First-principles data

With HSE06+D3, we obtain for Hf$_{2}$Se$_{6}$Sn (P$\bar{3}$m1) (+1% (0001) biaxial strain) a strain component in the direction normal to (0001) of -0.471 %.

Calculations on ordered MoS$_{0.75}$Se$_{0.25}$Te (P3m1) (+1.6% (0001) biaxial strain) with r²SCAN+rVV10 yield a strain component in the direction normal to (0001) of -0.850 %.

With r²SCAN, we obtain for Al2PSb (R3m) (+1.2% biaxial strain in the (0001) plane) a strain component in the direction normal to (0001) of -0.571 %.

Calculations on ZnInAsSe (R3m) (+1% biaxial strain in the (0001) plane) with HSE yield a strain component in the direction normal to (0001) of -0.601 %.

With r²SCAN, we obtain for ordered CdS$_{0.5}$Se$_{0.5}$ (R3m) (-3% (0001) biaxial strain) a strain component in the direction normal to (0001) of 2.728 %.

Calculations on Ga2Al2N3P (P3m1) (+0.8% biaxial strain in the (0001) plane) with r²SCAN yield a strain component in the direction normal to (0001) of -0.433 %.

With r²SCAN, we obtain for F$_{6}$LiTlZr (P312) (-3% (0001) biaxial strain) a strain component in the direction normal to (0001) of 3.230 %.

With r²SCAN+rVV10, we obtain for r-boron nitride (+0.75% (0001) biaxial strain) a strain component in the direction normal to (0001) of 0.048 %.

With GGA-PBEsol, we obtain for Ge$_{2}$Ni$_{6}$Si (P$\bar{6}$2m) (-1% (0001) biaxial strain) a strain component in the direction normal to (0001) of 2.246 %.

With r²SCAN, we obtain for ditungsten nitride (W$_{2}$N) (P6$_{3}$/mmc) (+0.8% (0001) biaxial strain) a strain component in the direction normal to (0001) of -0.464 %.

Calculations on BaCu$_{2}$GeS$_{4}$ (P3$_{1}$21) (+1.6% (0001) biaxial strain) with r²SCAN yield a strain component in the direction normal to (0001) of -1.164 %.

With r²SCAN, we obtain for Al$_{3}$AsP$_{2}$ (P3m1) (+1.5% (0001) biaxial strain) a strain component in the direction normal to (0001) of -0.724 %.